Computed values

We ran r2SCAN on Y4SiAsS2 [P2/m] and found that its CIE 1976 lightness is 63, its a* (CIELAB colour) is 1, its colour coordinate b* is 2 and its chroma C* is 2.
We ran r2SCAN+rVV10 on Sr2Pt2Bi3 [C2/m] and found that its CIE 1976 lightness is 79, its a* (CIELAB colour) is 0.00, its colour coordinate b* is 8 and its chroma C* is 8.